formula  symmetry  case  theory  remark  isotropic ⁶⁹Ga hyperfine coupling a [MHz]  axial ⁶⁹Ga hyperfine coupling b (A∥ = a + 2b) [MHz]
wurtzite GaN  P6₃mc, no. 186  Ca–Mn defect pair (CaGa–MnGa), charge +1, spin 1, about Cs symmetry, nucleus: Ga with 4 N at 1.92 to 2.03 Å, 3.2 Å from the atom with the most spin, mean of 2 alike  DD-PBE0 on HSE06 geometries  the isotropic part lacks core polarization  26.0  2.05